Calculated properties

When AsTe (R-3m) is calculated with r²SCAN+rVV10, the energy of formation is 0.13 eV/atom.
We ran r²SCAN+rVV10 on AgScS2 (P-3m1) and found that its energy of formation is -1.44 eV/atom.
We ran GGA-PBEsol on ScCoAl5 (P4/mmm) and found that its energy of formation is -0.49 eV/atom.
When cubic Laves phase CaRh2 is calculated with r²SCAN+rVV10, the energy of formation is -0.42 eV/atom.